DFT results

crystal & space group & system & theory & remark & net magnetization [μB/atom] \\
\hline
MnPt$_3$Cu & Cmcm, no. 63 & - & r²SCAN & not the ground state & 0.90 \\
(001)-oriented SrRuPb$_2$O$_6$ surface & P2$_1$/c, no. 14 & slab thickness = 12.4 Å & GGA-PBEsol & - & 0.11 \\
V4AgS8 & I-4m2 & (001) surface, 14.4 Å film & HSE & - & 0.40 \\
Cs$_2$Fe$_2$IBr$_5$ & Cm, no. 8 & - & r²SCAN & - & 0.80 \\